DFT results

PBEsol run on CuMnSb (F-43m) (remark: not the ground state) finished: mass per unit volume = 7.484 g/cm^3, mean nearest-neighbour distance = 2.587 angstrom, length of lattice vector a = 5.974 angstrom, average of the 8 shortest interatomic distances from the Cu site = 2.587 angstrom [measured: a = 6.066 Å (cubic fluorite-like)]